Simulation summary

Calculations on a (100) slab of orthorhombic InGa2P2Sb (space group Imm2) (film thickness 8.1 Å) with DFT-PBEsol yield an electron affinity of 4.05 eV.